Simulation summary

Within r2SCAN, Be replacing C (Be_C) in Ti2AlC (space group P63/mmc, #194) (remark: not checked against measurements) is found to have a dissolution energy of Be with bulk Be and diamond as reference states of 4.53 eV.
Within optB86b-vdW on r²SCAN geometries, interstitial Mn (Mn_i) in Ti2AlN (space group P63/mmc, #194) (remark: not checked against measurements) is found to have a Mn defect formation energy (reference: elemental bulk Mn) of 2.39 eV.
One He atom in Sc2O3 glass (min.-energy site, 1 cell, d(center–nearest atom) = 2.06 Å in pristine glass, min. contact d(He···Sc) = 2.29 Å) was studied in r²SCAN+rVV10 (remark: not checked against measurements; a learned potential made the glass), where its insertion energy (from the gas phase, negative when bound) equals 0.46 eV and its zero-point correction to the dissolution energy equals 0.06 eV.
Mg replacing Hf (Mg_Hf) in HfC (space group Fm-3m, #225) (chemical potentials bounded by the elemental phases or spontaneous vacancy formation, competing compounds not considered) was studied in r2SCAN (remark: not checked against measurements), where its dissolution energy of Mg from bulk Mg (Hf-rich) equals 3.82 eV and its dissolution energy of Mg from bulk Mg (C-rich) equals 2.38 eV.
Within RPBE on r²SCAN geometries, Rh replacing Ta (Rh_Ta) in Ta4N5 (space group I4/m, #87) (chemical potentials bounded by the elemental phases or spontaneous vacancy formation, competing compounds not considered) (remark: not checked against measurements) is found to have a dissolution energy of Rh from bulk Rh (Ta-rich) of 4.36 eV and a dissolution energy of Rh from bulk Rh (N-rich) of 2.59 eV.
Within r2SCAN, Nb replacing Co (Nb_Co) in CoSi2 (space group Fm-3m, #225) (chemical potentials bounded by the elemental phases or spontaneous vacancy formation, competing compounds not considered) (remark: not checked against measurements) is found to have a dissolution energy of Nb from bulk Nb (Co-rich) of 2.64 eV and a dissolution energy of Nb from bulk Nb (Si-rich) of 1.41 eV.
One CO2 molecule in GeSe2 glass (min.-energy site, 1 cell, d(center–nearest atom) = 1.73 Å in pristine glass, min. contact d(O···Se) = 3.04 Å) was studied in r²SCAN on r²SCAN+rVV10 geometries (remark: not checked against measurements; a learned potential made the glass; counted from a lower form of the glass), where its insertion energy (from the gas phase, negative when bound) equals -0.15 eV.
Mn on N's site in TiTaN2 (space group I41/amd) (an ordered alloy) was studied in PBEsol on r²SCAN geometries (remark: not checked against measurements), where its E_sol(Mn) vs. bulk Mn and N2 equals 6.40 eV.
Within PBEsol on rescaled r²SCAN geometries, He trapped at a vacancy of Al in Ni2Al3 (space group P-3m1) (the lowest of the inequivalent Al sites, He next to 5 Ni and 3 Al, including the vacancy's formation, He taken from He gas, removed Al referred to the pure element) (remark: not checked against measurements; a lower form may have been missed) is found to have a dissolution energy neglecting zero-point vibrations of 4.60 eV and an energy of dissolution (r2SCAN ZPVE included) of 4.66 eV.
Within PBEsol on r²SCAN geometries, Co replacing Rh (Co_Rh) in RhAl (space group Pm-3m, #221) (remark: not checked against measurements) is found to have a solution energy of Co relative to bulk Co and bulk Rh of 1.11 eV.
Within rev-vdW-DF2 on r²SCAN+rVV10 geometries, one H2 molecule in amorphous WO3 (at one cell's lowest site, centred 2.9 Å from the nearest atom of the undisturbed glass, closest contact H to O 2.67 Å) (remark: not checked against measurements; a learned potential made the glass; its cells are open ones, with large voids; a structure isn't fully relaxed) is found to have an insertion energy (from the gas phase, negative when bound) of -0.11 eV.
Within r2SCAN, interstitial Sn in TiSi (space group Pnma) (remark: not checked against measurements; it pushes an atom of Si off its site) is found to have a Sn defect formation energy (reference: elemental bulk Sn) of 5.80 eV.
Cd replacing Si (Cd_Si) in Ni3Si (space group Pm-3m, #221) (chemical potentials bounded by the elemental phases or spontaneous vacancy formation, competing compounds not considered) was studied in optB86b-vdW on r²SCAN geometries (remark: not checked against measurements), where its dissolution energy of Cd from bulk Cd (Ni-rich) equals 0.80 eV and its dissolution energy of Cd from bulk Cd (Si-rich) equals 2.60 eV.
Au replacing C (Au_C) in Ti2CN (space group I41/amd, #141) (ordered alloy) was studied in RPBE on r²SCAN geometries (remark: not checked against measurements), where its dissolution energy of Au with bulk Au and diamond as reference states equals 5.63 eV.
Within PBEsol on r²SCAN geometries, interstitial Na in IrSi (space group Pnma) (remark: not checked against measurements; it pushes an atom of Ir off its site) is found to have a Na defect formation energy (reference: elemental bulk Na) of 3.44 eV.
Within HSE06 on r²SCAN geometries, an interstitial Sb atom in hydrogenated amorphous silicon containing 10 at.% hydrogen (defect charge +1, E_F at mid-gap, mean over cells (lowest-energy site in each)) (remark: not checked against measurements; a learned potential made the glass; the glass settled further in some cells) is found to have a solution energy relative to a free Sb atom of -2.47 eV.